First-principles data

- RuPtGa2 in No. 123: r²SCAN permittivity at 633 nm (ε1) -0.19, permittivity at 633 nm (ε2) 16
- LaCu4 in No. 139: r²SCAN nearest neighbours (Cu–Cu) 2.41 Å, nearest neighbours (La–Cu) 3.18 Å
- RbNpN2 in C2/m: r²SCAN electron density of states mass 1.2 m_e, effective density of conduction states at 300 K 3.2e+19 per cm³, distance to the next conduction band of its spin 0.26 eV, distance to the conduction bottom of the other spin 0.26 eV, hole mass 4.0 m_e, hole density of states mass 3.7 m_e
- La2MnFeO6 in No. 12: r2SCAN+U shear modulus 71.0 GPa, Young's modulus 186 GPa, Poisson ratio 0.31, density 6.57 g/cm³, hydrostatic bulk modulus 161 GPa, universal anisotropy index 0.50